| Compound | Symmetry | Theory | Enthalpy of formation [eV/atom] |
|---|---|---|---|
| C4 Ta1 Zr3 | #221 | r²SCAN | -0.9 |
| Cd4 O1 S3 | #121 | r²SCAN | -0.9 |
| ordered Mg0.5Zn0.5S | #122 | r²SCAN | -1.3 |
| Mo1 Ti1 | #65 | r²SCAN | -0.1 |